Computed values

We ran r²SCAN on an O atom (bonded to 2 In and 3 Zn; to 2 In and 2 Zn without the defect; 2.42 Å from the defect) at an O vacancy (charge +2; the missing O was bonded to 1 In, 1 Ga and 2 Zn; nearest metals Zn at 1.8 Å, Zn at 1.8 Å, Ga at 2.7 Å, In at 3.0 Å and Zn at 3.0 Å) in melt-quenched amorphous InGaZnO4 (quench rate 3 K/ps) (remark: not checked against measurements; a learned potential made the glass; includes a lasting rearrangement of the glass; without the cell's charged background, about 0.2 eV higher per unit of positive charge; with the core hole its sign may differ) and found that its initial-state oxygen 1s core-electron binding energy minus its mean value in the film without defects is 0.40 eV and its initial-state ΔBE(O 1s) vs. the same atom without the defect is 0.52 eV.